DFT results

Task: estimate the r²SCAN shifted to the HSE06 gap result for trigonal Cs3F9HgK2 [P-3m1, No. 164].
Answer: n_∞ 2.17, high-frequency relative permittivity 4.70, n at 589 nm 1.15, double refraction at long wavelengths 0.043, Δn at 589 nm 0.032 and direct absorption onset at α = 1 μm⁻¹ 1.13 eV

Task: estimate the r²SCAN+rVV10 shifted to the HSE06 gap result for orthorhombic AlP3Sr3 [Pnma, No. 62].
Answer: n_∞ 2.74, high-frequency relative permittivity 7.50, n at 589 nm 3.16, double refraction at long wavelengths 0.052, Δn at 589 nm 0.157 and direct absorption onset at α = 1 μm⁻¹ 1.85 eV

Task: estimate the r²SCAN+rVV10 shifted to the HSE06 gap result for triclinic C20H30Cl2MnN8O4 [P-1, No. 2].
Answer: n_∞ 1.69, high-frequency relative permittivity 2.86, n at 589 nm 1.74, double refraction at long wavelengths 0.309, Δn at 589 nm 0.373 and direct absorption onset at α = 1 μm⁻¹ 2.45 eV

Q: What does r²SCAN+rVV10 shifted to the HSE06 gap give for tetragonal Cl8LaTl5 [I-4, No. 82]?
A: The n_∞ is 2.08, the high-frequency relative permittivity is 4.33, the n at 589 nm is 2.15, the double refraction at long wavelengths is 0.002, the Δn at 589 nm is 0.002 and the Abbe's number is 22.

Task: estimate the r²SCAN shifted to the HSE06 gap result for rhombohedral B15Gd2K7O30Sr [R32, No. 155].
Answer: n_∞ 1.54, high-frequency relative permittivity 2.37, n at 589 nm 1.55, double refraction at long wavelengths 0.003, Δn at 589 nm 0.003 and Abbe's number 70

Q: What does r²SCAN shifted to the HSE06 gap give for monoclinic InNa3S6Sc2 [C2/m, No. 12]?
A: The n_∞ is 2.34, the high-frequency relative permittivity is 5.49, the n at 589 nm is 2.49, the double refraction at long wavelengths is 0.163, the Δn at 589 nm is 0.227 and the Abbe's number is 11.

Q: What does r²SCAN shifted to the HSE06 gap give for orthorhombic BNdO3 [Pnma, No. 62]?
A: The n_∞ is 1.84, the high-frequency relative permittivity is 3.39, the n at 589 nm is 1.86, the double refraction at long wavelengths is 0.070, the Δn at 589 nm is 0.073 and the Abbe's number is 57.
When it is measured, the refractive index is 1.903 (at 589 nm, greatest principal value).

Q: What does r²SCAN shifted to the HSE06 gap give for monoclinic BaMo4Nd2O16 [C2/c, No. 15]?
A: The n_∞ is 2.06, the high-frequency relative permittivity is 4.23, the n at 589 nm is 2.11, the double refraction at long wavelengths is 0.020, the Δn at 589 nm is 0.022 and the Abbe's number is 29.

Q: What does r²SCAN+rVV10 shifted to the HSE06 gap give for trigonal Br6CaHgU [P-31c, No. 163]?
A: The n_∞ is 1.85, the high-frequency relative permittivity is 3.41, the n at 589 nm is 1.93, the double refraction at long wavelengths is 0.016, the Δn at 589 nm is 0.008 and the direct absorption onset at α = 1 μm⁻¹ is 1.90 eV.

Task: estimate the r²SCAN shifted to the HSE06 gap result for triclinic Li2Ag4P6O18·2H2O [P-1, No. 2].
Answer: n_∞ 1.63, high-frequency relative permittivity 2.67, n at 589 nm 1.65, double refraction at long wavelengths 0.036, Δn at 589 nm 0.037 and Abbe's number 63

Task: estimate the r²SCAN+rVV10 shifted to the HSE06 gap result for rhombohedral Bi3NpSe8Tl3 [R-3m, No. 166].
Answer: n_∞ 3.49, high-frequency relative permittivity 12.2, n at 589 nm 4.43, double refraction at long wavelengths 0.013, Δn at 589 nm 0.057 and direct absorption onset at α = 1 μm⁻¹ 1.42 eV

Q: What does r²SCAN shifted to the HSE06 gap give for monoclinic CsF6Rb2Tl3 [C2/m, No. 12]?
A: The n_∞ is 1.73, the high-frequency relative permittivity is 3.00, the n at 589 nm is 1.77, the double refraction at long wavelengths is 0.022, the Δn at 589 nm is 0.028 and the Abbe's number is 28.

Q: What does r²SCAN+U shifted to the HSE06 gap give for monoclinic K2O12VW3 [C2/m, No. 12]?
A: The n_∞ is 2.16, the high-frequency relative permittivity is 4.66, the n at 589 nm is 2.26, the double refraction at long wavelengths is 0.146, the Δn at 589 nm is 0.180 and the direct absorption onset at α = 1 μm⁻¹ is 2.49 eV.

Task: estimate the r²SCAN+rVV10 shifted to the HSE06 gap result for rhombohedral Pb2S6SrU [R3, No. 146].
Answer: n_∞ 2.68, high-frequency relative permittivity 7.16, n at 589 nm 3.11, double refraction at long wavelengths 0.106, Δn at 589 nm 0.100 and direct absorption onset at α = 1 μm⁻¹ 2.14 eV

Task: estimate the r²SCAN+rVV10 shifted to the HSE06 gap result for triclinic C5H15NO6P2 [P-1, No. 2].
Answer: n_∞ 1.58, high-frequency relative permittivity 2.49, n at 589 nm 1.59, double refraction at long wavelengths 0.021, Δn at 589 nm 0.021 and Abbe's number 77

Task: estimate the r²SCAN+rVV10 shifted to the HSE06 gap result for Ba2LaAlSe5 [Cmc21].
Answer: n_∞ 2.37, high-frequency relative permittivity 5.61, n at 589 nm 2.52, double refraction at long wavelengths 0.043, Δn at 589 nm 0.048 and direct absorption onset at α = 1 μm⁻¹ 2.70 eV

Task: estimate the r²SCAN+rVV10 shifted to the HSE06 gap result for orthorhombic C5H3N3O5 [Pna21, No. 33].
Answer: n_∞ 1.92, high-frequency relative permittivity 3.68, n at 589 nm 2.03, double refraction at long wavelengths 0.134, Δn at 589 nm 0.172 and Abbe's number 9.7

Task: estimate the r²SCAN+rVV10 shifted to the HSE06 gap result for tetragonal CH3LaO7S [P43, No. 78].
Answer: n_∞ 1.66, high-frequency relative permittivity 2.74, n at 589 nm 1.67, double refraction at long wavelengths 0.023, Δn at 589 nm 0.025 and Abbe's number 66

Q: What does r²SCAN+rVV10 shifted to the HSE06 gap give for C12H16CdN2O10 [P-1]?
A: The n_∞ is 1.75, the high-frequency relative permittivity is 3.06, the n at 589 nm is 1.79, the double refraction at long wavelengths is 0.353, the Δn at 589 nm is 0.396 and the Abbe's number is 23.

Task: estimate the r²SCAN shifted to the HSE06 gap result for tetragonal MoO4Sr.
Answer: n_∞ 1.98, high-frequency relative permittivity 3.91, n at 589 nm 2.02, double refraction at long wavelengths 0.044, Δn at 589 nm 0.047 and Abbe's number 31
When it is measured, the refractive index is 1.94 (scheelite, single crystal).

Task: estimate the r²SCAN shifted to the HSE06 gap result for NaMnP [P4/nmm].
Answer: n_∞ 2.80, high-frequency relative permittivity 7.84, n at 589 nm 3.40, double refraction at long wavelengths 0.325, Δn at 589 nm 0.658 and direct absorption onset at α = 1 μm⁻¹ 2.14 eV

Q: What does r²SCAN+rVV10 shifted to the HSE06 gap give for monoclinic Cl5GaPa [C2/c, No. 15]?
A: The n_∞ is 1.78, the high-frequency relative permittivity is 3.17, the n at 589 nm is 1.81, the double refraction at long wavelengths is 0.082, the Δn at 589 nm is 0.089 and the Abbe's number is 34.

Q: What does r²SCAN+rVV10 shifted to the HSE06 gap give for NaLiPbBr4 [Imma]?
A: The n_∞ is 1.94, the high-frequency relative permittivity is 3.75, the n at 589 nm is 2.00, the double refraction at long wavelengths is 0.019, the Δn at 589 nm is 0.023 and the Abbe's number is 19.

Task: estimate the r²SCAN+rVV10 shifted to the HSE06 gap result for triclinic C13H10BrN3O3 [P-1, No. 2].
Answer: n_∞ 1.85, high-frequency relative permittivity 3.41, n at 589 nm 1.91, double refraction at long wavelengths 0.353, Δn at 589 nm 0.404 and Abbe's number 17

Task: estimate the r²SCAN shifted to the HSE06 gap + spin-orbit coupling result for BiSb3Se6 [P21/m].
Answer: n_∞ 4.16, high-frequency relative permittivity 17.3, n at 589 nm 4.82, double refraction at long wavelengths 0.597, Δn at 589 nm 0.644 and direct absorption onset at α = 1 μm⁻¹ 0.85 eV

Task: estimate the r²SCAN shifted to the HSE06 gap result for NiC4N6 [P42/mnm].
Answer: n_∞ 1.70, high-frequency relative permittivity 2.88, n at 589 nm 1.72, double refraction at long wavelengths 0.462, Δn at 589 nm 0.487 and Abbe's number 39

Task: estimate the r²SCAN shifted to the HSE06 gap + spin-orbit coupling result for trigonal Br2La2Pb [P-3m1, No. 164].
Answer: n_∞ 3.52, high-frequency relative permittivity 12.4, n at 589 nm 2.58, double refraction at long wavelengths 0.751, Δn at 589 nm 0.942 and direct absorption onset at α = 1 μm⁻¹ 0.69 eV

Task: estimate the r²SCAN shifted to the HSE06 gap result for triclinic B2Ca2O5 [P-1, No. 2].
Answer: n_∞ 1.64, high-frequency relative permittivity 2.68, n at 589 nm 1.65, double refraction at long wavelengths 0.081, Δn at 589 nm 0.084 and Abbe's number 66

Q: What does r²SCAN+rVV10 shifted to the HSE06 gap give for rhombohedral BaClNSr [R-3m, No. 166]?
A: The n_∞ is 2.13, the high-frequency relative permittivity is 4.54, the n at 589 nm is 2.27, the double refraction at long wavelengths is 0.014, the Δn at 589 nm is 0.016 and the direct absorption onset at α = 1 μm⁻¹ is 2.51 eV.

Task: estimate the r²SCAN+U shifted to the HSE06 gap result for triclinic C3Mn2O9 [P1, No. 1].
Answer: n_∞ 1.82, high-frequency relative permittivity 3.32, n at 589 nm 1.99, double refraction at long wavelengths 0.216, Δn at 589 nm 0.416 and direct absorption onset at α = 1 μm⁻¹ 2.41 eV

Q: What does r²SCAN+rVV10 shifted to the HSE06 gap give for MgIn2Te4 [I-4]?
A: The n_∞ is 2.76, the high-frequency relative permittivity is 7.64, the n at 589 nm is 3.30, the double refraction at long wavelengths is 0.021, the Δn at 589 nm is 0.028 and the direct absorption onset at α = 1 μm⁻¹ is 2.06 eV.

Q: What does r²SCAN shifted to the HSE06 gap give for tetragonal In3K2 [I4/mmm, No. 139]?
A: The n_∞ is 4.36, the high-frequency relative permittivity is 19.0, the n at 589 nm is 3.95, the double refraction at long wavelengths is 0.554, the Δn at 589 nm is 0.336 and the direct absorption onset at α = 1 μm⁻¹ is 0.81 eV.